Calculated properties

We ran r²SCAN on tetragonal LaRuIrP₂ (P4/nmm) and found that its formation energy is -1.16 eV per atom. When the point defect Hf_Ca (site 2 of 3) in trigonal Ca₂MgAg₃ (P3̄m1) (substituted fraction x = 1/12) is calculated with HSE06, the substitution energy is 0.98 eV. When rhombohedral Pt₃Cu₄ (R3) is calculated with r²SCAN, the density of states within about 0.4 eV of the Fermi level is 0.649 states/eV per atom. We ran HSE06 on the (010) surface of monoclinic Ga₃Al₂N₂Sb₃ (Cm) (film thickness 7.7 Å) (remark: doubtful: it includes the strain energy of another functional's geometry) and found that its surface energy is 0.05 J/m².